Calculated properties

formula & system & method & remark & result \\
\hline
amorphous In-Ga oxide (In:Ga = 1:5) & 108 O atoms, defect-free, quenched sample 6 & r²SCAN with semicore states & such values missed their lab check; a learned potential made the glass & all-site mean magnitude of C_Q (e²qQ/h) for ¹⁷O 5.25 MHz; mean absolute value of C_Q (e²qQ/h) for ¹⁷O at the 6 sites bound to 2 metal centres 5.12 MHz; mean absolute value of C_Q (e²qQ/h) for ¹⁷O at the 94 sites bound to 3 metal centres 5.41 MHz; mean absolute value of C_Q (e²qQ/h) for ¹⁷O at the 8 sites bound to 4 metal centres 3.38 MHz \\
amorphous In-Ga-Zn oxide (In:Ga:Zn = 1:1:4) & 84 O atoms, defect-free, quenched sample 5 & r²SCAN with semicore states & such values missed their lab check; a learned potential made the glass & all-site mean magnitude of C_Q (e²qQ/h) for ¹⁷O 3.19 MHz; mean absolute value of C_Q (e²qQ/h) for ¹⁷O at the 27 sites bound to 3 metal centres 4.50 MHz; mean absolute value of C_Q (e²qQ/h) for ¹⁷O at the 57 sites bound to 4 metal centres 2.57 MHz \\
amorphous InGaZnO_x (In/Ga/Zn molar ratio 2/3/1) & 102 O atoms, sample 4, generated by quenching, no defect introduced & r²SCAN with semicore states & such values missed their lab check; a learned potential made the glass & all-site mean magnitude of C_Q (e²qQ/h) for ¹⁷O 4.36 MHz; mean absolute value of C_Q (e²qQ/h) for ¹⁷O at the 72 sites bound to 3 metal centres 4.98 MHz; mean absolute value of C_Q (e²qQ/h) for ¹⁷O at the 29 sites bound to 4 metal centres 2.81 MHz \\
amorphous InGaZnO_x (In/Ga/Zn molar ratio 5/1/3) & in the absence of defects & LAK on r²SCAN geometries & such values missed their lab check; a learned potential made the glass & average absolute oxygen-17 quadrupole coupling constant C_Q (mean of 6 quenched samples) 2.80 MHz; site-averaged absolute NQCC (C_Q) of O-17, minimum among 6 quenched structures 2.62 MHz; mean ¹⁷O QCC magnitude (C_Q, highest of 6 quenched configurations) 2.91 MHz; 1σ of the mean absolute ¹⁷O C_Q over 6 quenched samples 0.11 MHz; average absolute ⁶⁷Zn quadrupole coupling constant C_Q over 6 quenched models 21.0 MHz; lowest average absolute ⁶⁷Zn quadrupole coupling constant C_Q of 6 quenched models 19.9 MHz \\
amorphous In-Ga-Zn oxide (In:Ga:Zn = 1:2:1) & 99 O atoms, defect-free, quenched sample 8 & LAK on r²SCAN geometries & such values missed their lab check; a learned potential made the glass & all-site mean magnitude of C_Q (e²qQ/h) for ¹⁷O 3.69 MHz; mean absolute value of C_Q (e²qQ/h) for ¹⁷O at the 55 sites bound to 3 metal centres 4.72 MHz; mean absolute value of C_Q (e²qQ/h) for ¹⁷O at the 43 sites bound to 4 metal centres 2.35 MHz \\
amorphous Ga-Zn oxide (Ga:Zn = 5:1) & 102 O atoms, defect-free, quenched sample 4 & LAK on r²SCAN geometries & such values missed their lab check; a learned potential made the glass & all-site mean magnitude of C_Q (e²qQ/h) for ¹⁷O 4.47 MHz; mean absolute value of C_Q (e²qQ/h) for ¹⁷O at the 86 sites bound to 3 metal centres 4.77 MHz; mean absolute value of C_Q (e²qQ/h) for ¹⁷O at the 15 sites bound to 4 metal centres 2.80 MHz \\